{"formula": "monoclinic BeB₂Se₄", "sg": "Pc", "xc": "r2SCAN meta-GGA", "atomic volume [Å³ per atom]": 17.2}
{"formula": "rhombohedral BaSeO₃ (barium selenite)", "sg": "R3m", "xc": "r2SCAN meta-GGA", "net magnetization [Bohr magnetons per atom]": 0.00}
{"formula": "hexagonal BaSi₅", "sg": "P6/mmm", "xc": "GGA-PBEsol", "theoretical density [g/cm3]": 4.04, "density of states at the Fermi level [per eV per atom]": 0.28}
{"formula": "orthorhombic Cs₃PO₄ (tricesium phosphate)", "sg": "Pnma", "xc": "r2SCAN meta-GGA", "remark": "without LO-TO splitting", "highest optical phonon frequency at Γ [1/cm]": 1013}